Computed values

At the GGA-PBEsol level, trigonal AgCu2Al (P3m1) (under an applied pressure of 5 GPa) shows a calculated band gap of 0.0 eV.
At the r2SCAN+rVV10 level, 2H-WTe2 (P63/mmc) shows a bulk modulus of 40 GPa.
At the GGA-PBE level, InAlO3 (R32) shows a mean electron mass of 0.28 electron masses.
According to GGA-PBE, tetragonal TiSiO4 (I-4) (biaxial ε_∥ = +1%, (110) plane) has a strain normal to the (110) plane of -1.487 %.